Calculated properties

[GGA-PBEsol] orthorhombic lead(II) chloride, shear strain of +2.25% between the [010] and [100] directions (remark: doubtful): conduction-band effective mass = 0.57 mₑ
[r²SCAN] InBiSi2O7 [C2]: average volume per atom = 12.8 Å³ per atom
[GGA-PBEsol] TaCr2AlC2 [P63/mmc]: bulk modulus = 184 GPa
[GGA-PBEsol] ordered Ba0.5Sr0.5Ni3 [R-3m], at p = 6 GPa: D(E) averaged from about 0.2 eV below to about 0.2 eV above E_F = 0.855 states/eV per atom
[GGA-PBEsol] Nb4W2CoNi [R-3m], +2% biaxial strain parallel to (0001): D(E) averaged from about 0.2 eV below to about 0.2 eV above E_F = 0.892 states/eV per atom, spin polarization P close to the Fermi level = 17.04 %, maximum site-projected spin moment = 1.070 μB, strain energy = 12.49 meV/atom, average in-plane stress (σ_xx + σ_yy)/2 (tensile > 0) = 6.802 GPa
[r²SCAN+D3(BJ)] AsFCl2 [Cm] (remark: doubtful: it relaxed to a cell whose proportions differ from the given one's by over 8%): bulk modulus = 9 GPa
[GGA-PBEsol] Ir2RhCo4Ni [P4/mmm]: lowest optical phonon frequency at Γ (imaginary shown as negative) = 109.1 cm⁻¹
[mBJ] ordered Cd0.75Hg0.25S [Amm2], -1.5% biaxial strain parallel to (010): optical transition energy (median) = 6.977 eV